Simulation summary

Sn<sub>2</sub>Pb<sub>3</sub>Se<sub>3</sub>Te<sub>2</sub> (space group R-3m, rhombohedral) | hybrid DFT (HSE06) | calculated band-gap energy 0.41 eV
RuTi<sub>2</sub>O<sub>6</sub> (space group P312, trigonal), +0.75% (0001) biaxial strain | mBEEF | calculated band-gap energy 0.00 eV
HfSn3S7Se (space group R3m), -2.4% biaxial strain in the (0001) plane | DFT-PBEsol | harmonic mean of the directional hole effective masses 0.721 m_0 | strain energy per atom 8.136 meV atom⁻¹ | mean in-plane stress (negative in compression) -2.362 GPa
Ta<sub>2</sub>PdNi<sub>3</sub>Al<sub>2</sub> (space group P3m1, trigonal), lattice fixed to that of Zr<sub>2</sub>PdNi<sub>3</sub>Al<sub>2</sub> | DFT-PBEsol (remark: doubtful: the average over energy may be far from the value at the Fermi level itself, and can even change the other way) | density of states within about 0.2 eV of the Fermi energy 0.624 states/eV per atom
Cs2ScI5 (space group P4/mmm) | PET-OMAD-S (machine-learned potential) | isotropic shear modulus μ (Hill approximation) 3.86 GPa | VRH Young's modulus 10.15 GPa | second-order elastic constant C<sub>11</sub> 18.37 GPa | second-order elastic constant C<sub>12</sub> 1.28 GPa | second-order elastic constant C<sub>13</sub> 3.34 GPa | second-order elastic constant C<sub>33</sub> 33.71 GPa
Hf<sub>4</sub>SnS<sub>10</sub> (space group C2/m, monoclinic) | r2SCAN+D3(BJ) | harmonic mean of the directional hole effective masses 0.836 m_0
Ba<sub>6</sub>MgAu (space group I4/mmm, tetragonal) | hybrid DFT (HSE06) | bulk modulus K 12 GPa
Pb<sub>2</sub>Zn<sub>3</sub>S<sub>2</sub>Se<sub>3</sub> (space group Imm2, orthorhombic) | TASK | average electron effective mass 1.32 m_0
LaPdAs (space group P-6m2, hexagonal) | hybrid DFT (HSE06) | density of states within about 0.2 eV of the Fermi energy 0.206 states/eV per atom | mean magnitude of the group velocity on the Fermi surface 3.704 10⁵ m/s
Y9In3O2 (space group P-3m1) | SOGGA11 | density of states within about 0.4 eV of the Fermi energy 0.800 states/eV per atom
2H-YCuO2 (space group P63/mmc), +2.4% biaxial strain in the (10-10) plane, other dimensions held | G0W0+BSE | binding energy of the lowest zero-momentum exciton 1.071 eV | n at 589 nm including e–h interaction 2.198
GaB4AsSb4 (space group Cm), -2.4% biaxial strain in the (001) plane | optB88-vdW | density of states within about 0.2 eV of the Fermi energy 0.044 states/eV per atom
InTlBr6 (space group R-3) | DFT (r2SCAN) | second-order elastic constant C<sub>33</sub> 48.30 GPa | second-order elastic constant C<sub>44</sub> 16.26 GPa | Poisson's ratio ν<sub>H</sub> in the Hill approximation 0.274 | isotropic aggregate V<sub>P</sub> 2.728 km s⁻¹ | polycrystalline shear wave velocity 1.523 km s⁻¹ | Θ<sub>D</sub> (elastic) 161.1 K
Au<sub>5</sub>NiSb (space group P4/mmm, tetragonal) | DFT-PBEsol | bulk modulus K 131 GPa
TaNbO<sub>4</sub> (space group R3m, rhombohedral) | HSE06+D3(BJ) | density of states within about 0.2 eV of the Fermi energy 0.707 states/eV per atom
Rb2Si2Se5 (space group C2/c), -3.6% biaxial strain in the (001) plane | DFT (r2SCAN) | calculated band-gap energy 2.94 eV
ZrNi<sub>2</sub>In<sub>5</sub> (space group I4/mmm, tetragonal) | PET-OMat-S (machine-learned potential) | formation energy from the elements -0.17 eV per atom
Ti<sub>2</sub>SiGeO<sub>8</sub> (space group I-4m2, tetragonal), lattice fixed to that of Zr<sub>2</sub>SiGeO<sub>8</sub> | TPSS | harmonic mean of the directional hole effective masses 2.669 m_0 | median of the optical transition energies 4.746 eV
MnNi<sub>5</sub>P (space group P4/mmm, tetragonal) | WC | density of states within about 0.2 eV of the Fermi energy 0.427 states/eV per atom | spin polarisation in the vicinity of the Fermi level 61.46 % | largest on-site spin moment 3.224 μ_B
Te<sub>3</sub>As<sub>4</sub> (space group R-3m, rhombohedral), -2.4% (0001) biaxial strain | DFT (LDA) | density of states within about 0.2 eV of the Fermi energy 0.136 states/eV per atom
BaSnZrTiO<sub>6</sub> (space group P4mm, tetragonal) | SevenNet-0 (machine-learned potential) | formation energy from the elements -2.76 eV per atom
GeO (space group P63mc) | r2SCAN+rVV10 | volumetric mass density 4.716 g/cm3 | average nearest-neighbor distance 1.933 Å | a-axis lattice constant 3.641 Å | c-axis lattice parameter 10.87 Å | mean bond length between the Ge site and its 4 nearest neighbours 2.111 Å
Pt4SiGe (space group Pmn21) | PET-OMat-S (machine-learned potential) | V/N 15.6 A^3/atom
ZrWS4 (space group P2/m) | vdW-DF3-opt1 | density of states within about 0.2 eV of the Fermi energy 0.521 states/eV per atom